DFT results

According to rev-vdW-DF2, adsorbed RhCl on RhAl(110) (mixed Al/Rh termination, CH precoverage 7.9 nm⁻²) (1.01 nm² of surface per periodic cell) (remark: the surface itself rearranges; the search may have missed a lower arrangement of the layer) has a shortest Rh-Al distance (adsorbate Rh, surface Al) of 2.38 Å, a shortest Rh(adsorbate)–Rh(surface) bond length of 2.70 Å, a shortest Cl-Al distance (adsorbate Cl, surface Al) of 2.32 Å and a d(Rh–Cl) in the adsorbate of 2.43 Å.